Ti7Pt8ZnSi8 [F-43m]; r2SCAN; shear modulus μ: 44 GPa; E-modulus: 122 GPa
BaLaSb [I4/mmm, no. 139]; r2SCAN+rVV10; shear modulus μ: 17 GPa; E-modulus: 44 GPa
NaSbS2 [P1, no. 1]; r2SCAN; shear modulus μ: 17 GPa; E-modulus: 40 GPa
Ru3BeGaSi [P3m1, no. 156]; r2SCAN; shear modulus μ: 116 GPa; E-modulus: 302 GPa
Zr5Si2SbO [Cmcm, no. 63]; r2SCAN; shear modulus μ: 88 GPa; E-modulus: 221 GPa
double perovskite Ba2YSbO6; r2SCAN; shear modulus μ: 86 GPa; E-modulus: 216 GPa
IrAsTe [P2_13, no. 198]; r2SCAN+rVV10; shear modulus μ: 104 GPa; E-modulus: 257 GPa
Cu3Al4O8 [P2_1/c, no. 14]; r2SCAN+U; shear modulus μ: 81 GPa; E-modulus: 210 GPa
CuInHfS3 [Cmcm, no. 63]; r2SCAN+rVV10; shear modulus μ: 29 GPa; E-modulus: 73 GPa